Au6Cu7 [R-3m] was studied in DFT-LDA (remark: doubtful: it includes the strain energy of another functional's geometry), where its heat of formation equals 0.0 eV/atom.